Ca4Ag2AuBi (R-3m); HSE06; calculated band gap 0.0 eV
MgIrZn2 (Fmmm); PBEsol; calculated band gap 0.0 eV
Ag3PSe4 (Pmn2_1); HSE06; calculated band gap 1.5 eV
TiCoAs (Pnma); PBEsol; calculated band gap 0.0 eV
Ag3Ga2 (R-3), (10-11) surface, 12.0 Å film; r²SCAN; calculated band gap 0.0 eV
FeCo2 (C2/m), (001) face, slab thickness = 11.9 Å; HSE06; calculated band gap 0.0 eV
CaCu2S2 (P-3m1), (11-20) face, slab thickness = 7.7 Å; EV93; calculated band gap 1.2 eV
MgLa3Y2 (P4/mmm), (101) face, slab thickness = 10.6 Å; r²SCAN; calculated band gap 0.0 eV
AgF2, (010) film, about 11 Å thick; OFR2; calculated band gap 0.0 eV
C15 NbCr2 (Fd-3m); HSE12s; calculated band gap 0.0 eV
low-temperature orthorhombic lanthanum copper oxide; WC; calculated band gap 0.0 eV
Li2AlGaTe4 (I-4); GW (G0W0@PBE); calculated band gap 2.7 eV
NiCuS4 (C2/c); HSE06; calculated band gap 0.0 eV
Hg2ZnSTe2 (I-4m2); HSE06; calculated band gap 0.5 eV
TiPtGa (P6_3/mmc); HSEsol; calculated band gap 0.0 eV
MgLa2Y (I-4m2), (100) surface, 4.9 Å film; r²SCAN; calculated band gap 0.0 eV
La3Ga6SiGe5 (R3); PBEsol; calculated band gap 0.0 eV
CoNi2 (Immm), (001) face, slab thickness = 14.7 Å; HSE06; calculated band gap 0.0 eV
Cd4O2TeSe (I-4); HSEsol; calculated band gap 0.7 eV
La3AuZn2 (P4/mmm), (110) face, slab thickness = 5.3 Å; HSE06; calculated band gap 0.0 eV
SrPdAl3, (100) slab, ~13 Å thick, outermost Al replaced by Sn; WC; calculated band gap 0.0 eV
Sr2SbBr, (001) film, about 10 Å thick ({100} on the underlying cubic axes), with P for the outermost Sb; HISS; calculated band gap 1.9 eV
Co4Pd3 (Immm), (100) face, slab thickness = 5.2 Å; PBEsol; calculated band gap 0.0 eV
YNiAl3 (Pnma), (001) surface, 10.6 Å film; HSEsol; calculated band gap 0.0 eV